DFT results

We ran r²SCAN on rhenium at the (11-21)[1-100] symmetric tilt grain boundary in hcp ruthenium (substituting for Ru on the boundary plane, one solute atom per 0.84 nm²) (remark: this method missed its lab check) and found that its segregation energy ΔE_seg from a bulk Ru substitutional site (negative if bound) is -0.02 eV.
When Mn segregated to the coincidence interface between Ru(0001) and O-terminated alpha-quartz SiO2(0001) (one solute atom per 0.82 nm², matched at 13:4 surface cells, rotated by 13.9°, SiO2 strained by -0.9% and -0.9%) is calculated with r²SCAN (remark: not checked against measurements; an idealized interface, with no sites tried inside the SiO2), the segregation energy at the most stable site, relative to a substitutional site in bulk Ru (negative = favorable segregation) is -1.80 eV.
We ran RPBE+D4 on interfacial F in the Ru(0001)/two-layer graphene coincidence supercell (one solute atom per 0.82 nm², matched at 13:16 surface cells, rotated by 13.9°, graphene strained by -1% and -1%) (remark: not checked against measurements; an idealized interface, with no sites tried inside the graphene; its dispersion energy is unsure; its electronic state is unsure) and found that its segregation energy at the most stable site, relative to a substitutional site in bulk Ru (negative = favorable segregation) is -3.31 eV.
When zinc segregated at the Ru(0001)∥Ta-terminated WC-type TaN(0001) coincidence interface (one solute atom per 1.01 nm², matched at 16:13 surface cells, rotated by 13.9°, TaN strained by 2.2% and 2.2%) is calculated with GGA-PBEsol (remark: not checked against measurements; an idealized interface, with no sites tried inside the TaN), the segregation energy at the most stable site, relative to a substitutional site in bulk Ru (negative = favorable segregation) is -0.60 eV.
We ran r²SCAN on Sn dopant at the coincidence-matched Ru(0001)–Ti(0001) heterointerface (substituting for Ru 1.0 Å from the interface plane, one solute atom per 1.01 nm², matched at 16:13 surface cells, rotated by 13.9°, Ti strained by 2.2% and 2.2%) (remark: not checked against measurements; an idealized interface, with no sites tried inside the Ti) and found that its segregation energy ΔE_seg from a bulk Ru substitutional site (negative if bound) is -0.54 eV.